DFT results

compound, system, theory, remark, ⁶⁷Zn quadrupole coupling C_Q (eQV_zz/h) [MHz]
amorphous InGaZnO4 (cooled at 270 K/ps), "Zn atom (bonded to 4 O; 2.74 Å from the defect) at an O vacancy (charge +2; the missing O was bonded to 1 In, 1 Ga and 2 Zn; nearest metals Ga at 2.2 Å, In at 2.4 Å, Zn at 2.7 Å, Zn at 2.9 Å and Ga at 3.3 Å)", HSE06 on r2SCAN geometries, such values missed their lab check; a learned potential made the glass, -31.6